Calculated properties

With r2SCAN, we obtain for CuSn4S8 [F-43m] a bulk modulus of 58 GPa.
With r2SCAN, we obtain for Ta3Ni2Si [Fd-3m] a net moment of 0.0 μB/atom.
With r2SCAN+rVV10, we obtain for CaHg2Se2S [Cmc21] a volume of 30 Å³/atom.
Calculations on the Fe6Ge4Li(02-21) surface [R-3m, No. 166] with r2SCAN yield a surface energy of 1.4 J/m2.
Calculations on AgAs2In3Se2 [P-4m2, No. 115] with QSGW yield a calculated band gap of 0.6 eV.
Calculations on F16Mn7 [R-3, No. 148] with HSE06 yield a highest vibration at Γ, without the longitudinal shift, in HSE06 of 623 cm⁻¹, a strength of the strongest infrared line in HSE06 of 913 km/mol per formula unit, a strength per volume of all the infrared lines in HSE06 of 20.31 km/mol per Å³ and a share of the strongest infrared line in the strength of all, in HSE06 of 14 %.
Calculations on the In4PdSr(150) surface [Cmcm, No. 63] with r2SCAN yield a work function of 3.7 eV.
Calculations on Bi2GeTe4 [R-3m] with r2SCAN with spin-orbit coupling yield an inversion energy by r2SCAN (negative if inverted) of 0.04 eV.